First-principles data

| Compound | Symmetry | System | Method | Remark | Result |
|---|---|---|---|---|---|
| a-Si3N4 | - | reaction Si-N + H2S → Si-SH + H-N of one molecule with one Si-N bond, product state at one 1.82 Å bond chosen for a low-energy transition state, attacked Si bonded to 4 N, leaving N bonded to 3 Si at 90° and 134° to that bond | r²SCAN+rVV10 | a learned potential made the glass; other bonds change too | Bader charge on Si at the site of attack 3.00 e; Bader charge on the leaving N atom -1.93 e; net atomic charge of the molecule's S from Bader analysis -0.70 e; transferred-H Bader charge 0.40 e |
| OH-terminated amorphous SiO2 (4.1 OH nm⁻²) | - | Mo(CO)6 adsorbed, A = 1.45 nm² per cell | transition-state theory on rev-vdW-DF2//r²SCAN+rVV10 | not checked against measurements; one patch of a glass that a learned potential made; the slab has a lower form | Arrhenius E_des for intact molecular desorption at 250 °C 0.53 eV; log10(k_des/s⁻¹) for molecular desorption at 150 °C 11.3; log10(k_des/s⁻¹) for molecular desorption at 250 °C 12.5 |
| T-phase (P42/nmc) ZrO2 (101) film with 5 layers of metal ions and vacuum on both sides | - | indexed with a = 3.6 Å, b = 3.6 Å, c = 5.2 Å, 1 × (O → 2 Cl) per 45 Å² surface cell on each side | one-shot HSE06 on r²SCAN+rVV10 orbitals and geometries | not checked against measurements; the k-mesh can miss a band edge | Eea relative to the bulk conduction-band edge (mean of both sides) 3.62 eV |
| GaAs (F-43m) at a substitutional O doping level of 6.9×10²⁰ cm⁻³ (As-site dopant fraction x = 3.12%) | - | neutral dopants on a regular lattice, r2SCAN cell of the dopant-free crystal, SOC off | LAK on r²SCAN geometries | not checked against measurements; its carriers are neither clearly free nor bound | conduction band energy at the L point with respect to the CBM in the pristine host 0.269 eV |
| amorphous In-Ga-Zn oxide (In:Ga:Zn = 1:2:1) | - | Zn atom (neighbours O at 1.91, 1.94, 1.96 and 2.15 Å; nearest metal Ga at 2.90 Å; 3.14 Å from the defect) at an O vacancy (charge +2; the missing O was bonded to 3 Ga; nearest metals Ga at 2.0 Å, Ga at 2.1 Å, Ga at 2.2 Å, Zn at 2.7 Å and Zn at 3.1 Å) | r²SCAN ΔSCF | not checked against measurements; a learned potential made the glass; without the cell's charged background, about 0.2 eV higher per unit of positive charge | ΔEB(Zn 2p) with respect to the pristine-film Zn average -0.25 eV |
| Ru + La system (two neutral atoms in free space) | - | lowest-lying state found, classical elastic scattering, repulsive part of the interaction, vs. relative kinetic energy | scalar-relativistic MP2 | not checked against measurements; less sure, as one determinant describes the pair poorly; far from CCSD(T), as second order isn't enough | elastic momentum-transfer cross section Qm at 100 eV 4.95 Å²; elastic momentum-transfer cross section Qm at 300 eV 3.41 Å²; elastic momentum-transfer cross section Qm at 1000 eV 1.98 Å² |
| SiIN(CH3)2* on Si-terminated TaSi2(10-12) | - | - | optB88-vdW//rev-vdW-DF2 | the same calculation in rev-vdW-DF2 missed its lab check | formation energy with gas-phase CH4, NH3, SiH4, HI and H2 molecules as reference -0.78 eV |
| gaseous SF5 | - | name: sulfur pentafluoride | ωB97M-V//ωB97X-D3(BJ) | - | E(cation, optimized) − E(cation, neutral geometry) -1.96 eV; energy of the relaxed anion relative to the anion at the neutral geometry -1.57 eV |
| amorphous oxide with a metal composition of In:Ga:Zn = 2:1:1 | - | O atom (bonded to 4 In; 2.95 Å from the defect) at an O vacancy holding two H (charge +2; as one H on metal and a hydroxyl; the missing O was bonded to 1 In, 1 Ga and 1 Zn; nearest metals Ga at 1.8 Å, Zn at 2.1 Å, In at 2.1 Å, Ga at 3.0 Å and Zn at 3.6 Å) | HSE06 on r²SCAN geometries | such values missed their lab check; a learned potential made the glass; includes a lasting rearrangement of the glass | C_Q (e²qQ/h) of ¹⁷O -2.80 MHz |
| ZnGaInO4 | P2/m | oxygen vacancy defect (v_O), Ga and Zn ordered in rows, charge +2, on the O site with 1 Ga at 1.94 Å and 3 In at 2.21 to 2.23 Å, atom: O with 2 Ga at 1.89 to 1.90 Å and 2 Zn at 2.06 Å, 4.1 Å from the defect | HSE06 ΔSCF on r²SCAN geometries | such values missed their lab check | O 1s core-level shift relative to the same site in the perfect crystal 1.55 eV; O 1s core-level binding energy shift relative to the average over O sites in the perfect crystal 1.62 eV |
| bare Si(100), with buckled dimers (p(2×2)) | - | O atom (bonded to H and C, and to Si of the surface) of intact adsorbed MeOH, coverage 0.85 per nm² | PBEsol ΔSCF on r²SCAN+rVV10 geometries | - | O 1s binding energy (referenced to the vacuum level of the adsorbate-free surface, calibrated to one measured line) 539.92 eV |
| B + Ti system (two neutral atoms in free space) | - | collision: head-on, energy: CM frame, electronic state: lowest found | scalar-relativistic MP2 | not checked against measurements; less sure, as one determinant describes the pair poorly | distance of closest approach at 30 eV 0.913 angstrom |
| reaction Zn(OH)2(g) → Zn(OH)(g) + OH(g) | - | - | B2GP-PLYP-D3(BJ)//ωB97X-D3(BJ) | not checked against measurements | BDE at 0 K 4.18 eV |
| Ag + Cd system (two neutral atoms in free space) | - | lowest-lying state found, classical elastic scattering, repulsive part of the interaction, vs. relative kinetic energy | scalar-relativistic MP2 | not checked against measurements; less sure, as one determinant describes the pair poorly | elastic momentum-transfer cross section Qm at 100 eV 5.38 Å²; elastic momentum-transfer cross section Qm at 300 eV 3.45 Å² |
| Cu | Fm-3m | under (001)[100] shear, all other stress components relaxed | r²SCAN | - | lowest phonon frequency at 10.5% shear strain (small-supercell wavevectors, translational modes excluded, negative if imaginary) 1.49 THz |
| rearranged configuration of F-bearing a-HfO2 after HF adsorption at 0.8 molecules/nm² | - | removal of one surface atom as HfF4(g), surface area of 1.20 nm² per cell | HSE06//r²SCAN+rVV10 | not checked against measurements; an upper bound; one patch of a glass that a learned potential made | ΔE_removal at the most favorable site found, with any ligands drawn from the surface 3.76 eV |
| the aqueous conversion of [TiF3(OH)2]⁻ (trigonal bipyramidal, singlet) to [TiOF3(H2O)]⁻ (square pyramidal, singlet) | - | balanced by liquid water | PBE0-D3(BJ)/SMD//B3LYP-D4 with no outer waters | not checked against measurements | standard Gibbs free energy change at 25 °C 3.5 kJ/mol |
| gaseous PdCl2⁺ | - | quartet, cation of: palladium dichloride | ωB97X-D3(BJ) | - | palladium–chlorine distance (centre to ligand) 2.186 angstrom; bond angle ∠(Cl–Pd–Cl) 180 ° |
| 2H-MoS2 | P63/mmc | interstitial potassium (K_i), μi = μi(pure element) for every species | rev-vdW-DF2 with HSE06 band edges | a lower state may be missing; not converged with the cell's size; not checked against measurements | defect formation energy with EF halfway between the VBM and CBM 0.94 eV; thermodynamically stable charge state at EF = E_VBM + Eg/2 1 e |
| amorphous Ga2O3 | - | O atom (bonded to 3 Ga; 3.81 Å from the defect) at an O vacancy holding one H (charge -1; as H on metal; the missing O was bonded to 4 Ga; nearest metals Ga at 1.9 Å, Ga at 2.1 Å, Ga at 2.2 Å, Ga at 2.3 Å and Ga at 3.2 Å) | HSE06 on r²SCAN geometries | such values missed their lab check; a learned potential made the glass; metals trap two of the electrons, and in HSE06 such forms are almost never as stable as charge +1 | C_Q (e²qQ/h) of ¹⁷O 6.10 MHz |
| gas-phase release of a singly charged fluorine cation from CF3CH2OCF2CHF2⁺ to form CHF2CFOCH2CF3 | - | parent molecule: 1,1,2,2-tetrafluoroethyl 2,2,2-trifluoroethyl ether | ωB97M-V//ωB97X-D3(BJ) | not checked against measurements | energy of dissociation at 0 K 11.63 eV |
| OH-terminated amorphous Ta2O5 (4.7 OH nm⁻²) | - | reaction O-H* + SiMe2(NMe2)2 → O-SiMe2(NMe2)* + HNMe2 (SiMe2(NMe2)2 = bis(dimethylamino)dimethylsilane), 1.27 nm² surface unit cell, gas-phase pressure of 10 Pa | transition-state theory on r²SCAN+rVV10 | not checked against measurements; one patch of a glass that a learned potential made; the slab has a lower form; with estimated vibrations | Ea for desorption of the gaseous product (Arrhenius, 250 °C) 0.57 eV; log10(A_des / s⁻¹) for the gaseous product at 250 °C 15.1; log10(k_des/s⁻¹) of the gaseous product at 250 °C 9.6 |
| C interstitial at the 53° asymmetric GB (12 -10 -2 3)/(-4 -6 10 13) in hcp Ru | - | site 90 of 123, sorted from most to least stable with an ML potential, 0.77 solute atoms nm⁻² | r²SCAN + Landauer transport | this method missed its lab check on pure metals' clean boundaries | ΔRA relative to the clean boundary 0.022 fΩ m²; resistance-area product 0.808 fΩ m²; mean grain-boundary reflection probability for electrons from the (12 -10 -2 3) grain 52.6 %; mean grain-boundary reflection probability for electrons from the (-4 -6 10 13) grain 59.7 %; Landauer conductance per unit cross-sectional area 0.6948 ×10¹⁵ S/m² |
| OH-terminated amorphous Al2O3 (7.2 OH nm⁻²) | - | reaction C3H9Si* + H2O → C3H10OSi + H* at a full inhibitor layer of (dimethylamino)trimethylsilane (bound by SiMe3(NMe2) + H* → SiC3H9* + C2H7N; 2.7 per nm²), A = 1.11 nm² per cell | r²SCAN+rVV10 | this method missed its lab check on layers' densities and losses; one patch of a glass that a learned potential made; the slab has a lower form | E(adsorbed products) − E(separated reactants) 0.10 eV; ΔEr for non-interacting reactants going to non-interacting products 0.47 eV; by-product desorption energy 0.37 eV |